Simulation summary

When the reaction Zr(MeCp)2* + H* → Zr(MeCp)* + MeCpH* on Si-terminated ZrSi2(021) (axes c < a < b) (MeCpH: 1-methylcyclopentadiene) is calculated with r²SCAN+rVV10//rev-vdW-DF2 (remark: this method puts whole depositions too far uphill), the ΔE_rxn (species adsorbed separately) is -0.21 eV.

When an intermediate of the gas-phase ligand exchange IrCl3 + AlI3 → IrCl2I + AlClI2 (triplet, with both the old and the new bonds) is calculated with ωB97X-D3(BJ), the length of the Ir–Cl bond that is cleaved in the reaction is 2.48 Å, the MBO of the Ir–Cl bond that breaks in the reaction is 0.36, the length of the Al–I bond that is cleaved in the reaction is 2.56 Å, the MBO of the Al–I bond that breaks in the reaction is 0.86, the separation of the iridium and iodine atoms between which the reaction forms a bond is 2.66 Å and the MBO of the Ir–I bond that forms in the reaction is 0.57.

When substitutional Mg on the Ru site in amorphous Ru₅₀Zr₅₀ (mean over sites) is calculated with r2SCAN (remark: not checked against measurements; a learned potential made the glass; some hops differ from the host atom's; sites were chosen for an easy hop of the host's atom), the binding energy of the solute–V_Ru pair at neighbouring sites (positive = bound) is -0.13 eV.

We ran transition-state theory with Eckart tunneling on ωB97M-V//ωB97X-D3(BJ) on the gas-phase protolysis ScCp3 + N2H4 → Sc(NH2NH)Cp2 + CpH (remark: this method missed its lab check on rates) and found that its base-10 logarithm of the limiting high-pressure rate constant k∞ in cm³ molecule⁻¹ s⁻¹ at 100 °C is -15.5, its base-10 logarithm of the limiting high-pressure rate constant k∞ in cm³ molecule⁻¹ s⁻¹ at 200 °C is -15.4, its base-10 logarithm of the limiting high-pressure rate constant k∞ in cm³ molecule⁻¹ s⁻¹ at 300 °C is -15.2 and its base-10 logarithm of the limiting high-pressure rate constant k∞ in cm³ molecule⁻¹ s⁻¹ at 400 °C is -15.1.

We ran r²SCAN+rVV10 on a shorted capacitor of tetragonal (P4mm) PbTiO3 (001) on SrO-ended SrRuO3(001) and under Au(001) (17 cation planes thick, ending in TiO2, cubic perovskite SrRuO3 and fcc Au strained to fit the film, abrupt single-domain model, polarized away from the top interface, reached by spontaneous reversal from the opposite polarity, at the interface that the polarization points away from) (remark: not checked against measurements; the top electrode is strained by up to 5.7%) and found that its d(outermost film cations–first electrode plane) is 2.56 Å, its first-layer buckling of the electrode is 0.00 Å, its net Bader charge on the half of the electrode adjacent to the interface is 1.40 e/nm², its average net Bader charge of the outermost O in the film is -1.16 e and its furthest extent of the film's oxygen beyond its last cation layer towards the electrode is 0.25 Å.

When Al(N(CH3)2)(dmap) adsorbed on Al/Cu-terminated θ-CuAl2(101) (dmap: 1-dimethylamino-2-propoxide) is calculated with optB88-vdW//rev-vdW-DF2 (remark: the same calculation in rev-vdW-DF2 missed its lab check), the formation energy with Al(s), CH₄(g), H₂O(g), NH₃(g) and H₂(g) as reference species is 2.44 eV.

We ran LAK ΔSCF on r²SCAN geometries on an added O atom (bonded to 5 Ta at 2.18 to 2.59 Å; in the electrode's outer plane) at O on N's site (in the electrode's outer plane) in a stack of amorphous SiO2 between TaN(001) electrodes with 4.0 more O per nm² (remark: atoms' shifts narrowly missed their lab check; one small model of the interface; the shift's zero is unsure by a few tenths of an eV) and found that its ΔEB(O 1s) relative to the mean EB 3 to 5.5 Å from the metal in amorphous SiO₂ without the defect is -1.44 eV.

When an extra Zr atom in amorphous Ti38B25N37 (relaxed from the largest voids, mean over sites) is calculated with PBEsol on r²SCAN geometries (remark: the same calculation in r2SCAN missed its lab check; a learned potential made the glass; some hops don't start from their lowest state; other atoms move most in some hops; single hops understate the barrier to diffusion), the minimum migration energy for one hop is 1.53 eV and the saddle-point solution energy of the lowest-barrier hop vs. bulk Zr is -0.15 eV.

We ran r2SCAN on In_Ti in titanium silicon carbide (P6₃/mmc, #194) (the lowest of the inequivalent sites) and found that its Bader charge on In is 0.88 e, its local magnetic moment on In is 0 μ_B, its defect relaxation volume is 6.8 Å3, its minimum In-C distance is 2.36 Å and its minimum In-Si distance is 2.77 Å.

When the band of the symmetric Mo-N stretch of N bonded to two C and two Mo (mixed with the motion of the slab's own bonds; one mode per cell) at the reacting site before the step NMe2* → NMe* + CH3* (earlier: NMe2 is adsorbed alone) on bare Mo(110) surface (1.1 nm² cell) is calculated with PBEsol, the avg. bond length (stretching bonds) is 2.185 Å.

When a Zn atom (neighbours O at 1.88, 1.99 and 2.00 Å; H at 1.68 Å; nearest metal Zn at 2.80 Å; 1.68 Å from the defect) at an O vacancy with two H 4.3 Å away (charge 0; as two H on metals; the missing O was bonded to 4 In; the metals nearest to the vacant site are In at 2.2 Å, In at 2.7 Å, In at 2.7 Å, In at 2.9 Å and Zn at 3.0 Å) in amorphous In-Zn oxide (In:Zn = 1:2) is calculated with r²SCAN ΔSCF (remark: not checked against measurements; a learned potential made the glass; includes a lasting rearrangement of the glass), the Zn 2p core-level shift (CLS) from the mean Zn binding energy in the pristine film is 0.00 eV.

We ran HISS on C on Si's site with added F near the interface of SiO2 on the polar faces of 4H-SiC (5.8 Å into the 4H-SiC from interface 1, the Si face, (0001), of 4H-SiC against SiO2) (remark: one site in one model; not checked against measurements) and found that its fluorine binding energy (positive when bound, relative to the free atom) for a charge-conserving reaction at q = +1 is 1.39 eV, its fluorine binding energy (positive when bound, relative to the free atom) for a charge-conserving reaction at q = 0 is -0.62 eV, its binding energy relative to an isolated F atom with the Fermi level at midgap of 4H-SiC (positive = bound) is -0.31 eV and its F removal energy referenced to the free atom at EF = Ev + Eg of 4H-SiC (positive if bound) is 1.07 eV.

We ran HISS on Ta_Hf in ordered Hf₀.₅Zr₀.₅O₂ (Pc, #7) (net spin 1 μB at charge -2 and 0 μB at charge -3) (remark: one charge is never the lowest (negative U); a lower electronic state was found; such values missed their lab check) and found that its optical ionization energy (vertical) for electron detrapping from charge -3 is 1.89 eV.

We ran r2SCAN on an O atom (bonded to 2 In and 1 Ga; to 3 In and 1 Ga without the defect; 3.31 Å from the defect) at an O vacancy with one H 2.8 Å away (charge -1; as H on metal; the missing O was bonded to 4 In; the metals nearest to the vacant site are In at 1.7 Å, In at 2.0 Å, In at 2.2 Å, In at 2.4 Å and Ga at 3.4 Å) in amorphous oxide with a metal composition of In:Ga:Zn = 3:2:1 (remark: such values missed their lab check; a learned potential made the glass; it may ionize in a larger cell; metals trap two of the electrons, and in HSE06 such forms are almost never as stable as charge +1; the sign means little, as η is near 1) and found that its ¹⁷O quadrupolar coupling constant C_Q is 2.88 MHz and its quadrupolar asymmetry parameter ηQ is 0.95.

When a short-circuited Rh(001)/KNbO₃(001)/Rh(001) capacitor with a tetragonal P4mm film (16 cation planes thick, ending in NbO2 below and KO above, fcc Rh strained to fit the film, abrupt single-domain model, polarized toward the top interface) is calculated with r²SCAN+rVV10 (remark: not checked against measurements), the out-of-plane strain at the film center relative to bulk with the same in-plane lattice parameters is -0.1 % and the bulk-averaged out-of-plane polar cation–anion offset Δz_bulk is 0.14 Å.

When the band of the torsion of OH bonded to Si (mixed with the motion of the slab's own bonds; skeletal bend at Si bonded to four O; one mode per cell) at the reacting site after the step O-H* + SiMe3(NEt2) → O-SiMe2(NEt2)* + CH4 on amorphous SiO2 with 4.1 OH per nm² (1.5 nm² cell) is calculated with r²SCAN+rVV10 (remark: not checked against measurements; one small patch, and a learned potential made the glass; the product may have lower forms; less sure, as it couples to atoms that were held), the absolute IR intensity A per cell (E-field perpendicular to the surface) is 0.0 km/mol.

When Bi_Y in cubic yttrium oxide (in its lowest form at each charge) is calculated with HSE06 (remark: not checked against measurements), the ε(+2/0) − E_VBM at ΔV/V = -1.5% (hydrostatic) is 1.874 eV, the ε(+2/0) − E_VBM at ΔV/V = +1.5% (hydrostatic) is 1.769 eV, the thermodynamic transition level +2/0 above the valence band edge for -2% biaxial strain on (001), in the most stable defect orientation is 1.859 eV, the thermodynamic transition level +2/0 above the valence band edge for +2% biaxial strain on (001), in the most stable defect orientation is 1.694 eV, the (+2/0) charge transition level above the VBM at -1% strain under uniaxial stress along [110], most favorable defect orientation is 1.832 eV and the (+2/0) charge transition level above the VBM at +1% strain under uniaxial stress along [110], most favorable defect orientation is 1.801 eV.

We ran ωB97X-D3(BJ) on the gas-phase ligand-exchange TS for WO₂Cl₂ + In(CH₃)₃ → WO₂(CH₃)Cl + In(CH₃)₂Cl (singlet path) and found that its d(In–Cl) of the forming bond is 3.92 Å and its Mayer's bond order for the nascent indium-chlorine bond is 0.00.

We ran ωB97X-D3(BJ) on gaseous LaCl2(NiPr2)⁺ (doublet, cation of: dichloro(diisopropylamido)lanthanum) and found that its center–ligand internuclear distance R(La–Cl) is 2.542 Å, its lanthanum–nitrogen distance is 2.496 Å, its angle Cl-La-Cl is 116 deg, its smallest Cl–La–N valence angle is 95 deg and its largest ∠Cl–La–N is 105 deg.

We ran PBEsol on a single W adatom on Ta(110) with Ru in a quarter of its top layer (remark: the same calculation in r2SCAN+rVV10 missed its lab check on metal adatoms; the added element's arrangement is assumed) and found that its atomic adsorption energy with respect to the isolated atom (negative means binding) is -7.331 eV.

When the reaction SiH2I2* → SiHI2* + H* on Ni/Si-terminated NiSi(111) precovered with 1.9 (EtCp) per nm² (1.54 nm² cell) is calculated with RPBE//rev-vdW-DF2 (remark: the saddle has no imaginary mode on a rigid slab; the top lies below the separated reactants or products), the reverse reaction barrier with respect to separately adsorbed products is 1.32 eV and the Ea,app (from the gas-phase reactant) is 0.36 eV.

We ran r2SCAN on a Ga vacancy near the interface of SiO2 on the polar faces of GaN (3.9 Å into the GaN from interface 2, the N face, (000-1), of GaN against SiO2, at a site bonded to 4 N) (remark: one site in one model; the defect moves or rebonds away from this site; the same calculation in HSE06 missed its lab check) and found that its disproportionation energy U_eff for 2 D^q → D^(q+1) + D^(q−1), q = 0 is 0.80 eV.

We ran RPBE on P trapped at a vacancy in Co (Fm-3m) (ferromagnetic, vacancies in equilibrium, under 1 bar each of PH3 and H2, if no compound forms) (remark: not checked against measurements; beyond the dilute limit, so only a formal value) and found that its log₁₀ solubility of P (P/host atomic ratio) at 100 °C is 6.6, its log₁₀ solubility of P (P/host atomic ratio) at 400 °C is 4.4 and its log₁₀ solubility of P (P/host atomic ratio) at 800 °C is 3.5.

We ran HSE06 on r²SCAN geometries on a Ga atom (bonded to 4 O; 3.47 Å from the defect) at an O vacancy with one H 4.0 Å away (charge -1; as H on metal; the missing O was bonded to 1 Ga and 2 Zn; the metals nearest to the vacant site are Zn at 1.4 Å, Zn at 1.7 Å, Ga at 2.1 Å, Ga at 3.1 Å and Zn at 3.2 Å) in amorphous Ga-Zn mixed oxide with a molar Ga-to-Zn ratio of 1:2 (remark: such values missed their lab check; a learned potential made the glass; metals trap two of the electrons, and in HSE06 such forms are almost never as stable as charge +1) and found that its ⁷¹Ga quadrupole coupling C_Q (eQV_zz/h) is 16.6 MHz.

When Cl* on Rh(111) with 9.9 pre-adsorbed AlCl* per nm² (1.01 nm² cell) is calculated with r²SCAN+rVV10//rev-vdW-DF2 (remark: the same calculation in rev-vdW-DF2 missed its lab check on clean surfaces; the layer rearranges into a higher form than its reference, and a lower one may exist; the slab's lower magnetic state isn't used), the adsorption energy (negative values indicate binding) is -1.86 eV and the change in E_ads with respect to the pristine surface (positive = less strongly bound) is 1.95 eV.

We ran LAK on r²SCAN geometries on an O atom (neighbours Ga at 1.87 Å (which has 4 O), Zn at 2.02 Å (3 O), Zn at 2.10 Å (4 O), Ga at 2.31 Å (4 O); 2.75 Å from the defect) at an O vacancy holding one H (charge 0; as H on metal; the missing O was bonded to 2 Ga and 1 Zn; nearest metals Zn at 1.7 Å, Ga at 1.8 Å, Ga at 2.2 Å, Zn at 3.8 Å and Zn at 3.8 Å) in amorphous Ga-Zn oxide (Ga:Zn = 2:1) (remark: a learned potential made the glass; the structure isn't a minimum in HSE06; it may ionize in a larger cell; this form is never the stable one in HSE06) and found that its s-like net spin within the atom's PAW radius is 0.012 electrons and its np↑ − np↓ within the atomic PAW sphere is 0.042 electrons.

When Al(C₂H₅)Cl* → AlCl* + C₂H₅* on the Al/Cu-terminated η2-CuAl(001) surface, indexed with b < c < a is calculated with optB88-vdW//rev-vdW-DF2 (remark: this method puts whole depositions too far uphill), the ΔE_rxn (species adsorbed separately) is -0.02 eV.

We ran r²SCAN+rVV10 on the reaction B2H6(g) → BH3* + BH3(g) (dissociative adsorption) at two neighbouring rebonded atoms at a step's foot (bare Si and bare Si) on otherwise H-covered Si(001)-(2×1) with SB steps (rebonded) (4.73 nm² cell) and found that its ZPE(adsorbed state before reaction) − ZPE(separated reactants) is 0.01 eV.

When the recoil ejection of Mg from the surface of clean MgO(100) (kick 25° from the outward normal at a random open azimuth to the Mg atom, which has 5 Mg-O bonds to the surface and lies 0.04 Å below the highest atom, 1.41 nm² cell at 0 K) is calculated with r2SCAN, the ⟨d(Mg-O)⟩ to the surface before the kick is 2.10 Å, the pre-kick Bader charge of the kicked Mg is 1.67 e and the average net atomic charge (Bader) per O atom bonded to it before the recoil is applied is -1.67 e.

We ran ωB97M-V/C-PCM//B3LYP-D4 on aqueous cleavage of the Si-C bond of SiF₃-CH₂SiH₃ (a cluster model of SiC or SiCO) by two HF molecules (3 further explicit waters, etchant at 1 mol/L, its parts already together, associative path) (remark: this method missed its lab check) and found that its ΔG‡(25 °C, largest rise from reactants or any earlier minimum) is 155.1 kJ/mol and its lg(k/s⁻¹) per bond from Eyring theory at 25 °C and c(preassociated etchant) = 1 mol/L is -14.4.

When the reaction O-H* + SiHCl3 → O-SiHCl2* + HCl (first ligand exchange) on a-InGaZnO₄ at a surface coverage of 6.9 OH/nm² (1.16 nm² cell) is calculated with transition-state theory on HSE06-D3(BJ)//r²SCAN+rVV10 (remark: r2SCAN+rVV10 missed its lab check on barriers; a higher saddle may lie on the way; one patch of a glass that a learned potential made; other bonds change too), the log10(k/s⁻¹) from the adsorbed state at 100 °C is 0.7, the log10(k/s⁻¹) from the adsorbed state at 200 °C is 3.4, the log10(k/s⁻¹) from the adsorbed state at 300 °C is 5.2 and the log10(k/s⁻¹) from the adsorbed state at 400 °C is 6.4.

We ran PBEsol on HSE06 geometries on La on Al's site next to Zr on Al's site in alpha-Al2O3 (R-3c) (charge +2, spin 1/2, about C1 symmetry, nucleus: Zr with 6 O at 2.00 to 2.10 Å, part of the defect, 5.41 Å from the atom with the most spin) (remark: the isotropic part lacks core polarization) and found that its b(⁹¹Zr) (axial hf coupling, A∥ = a + 2b) is -0.06 MHz.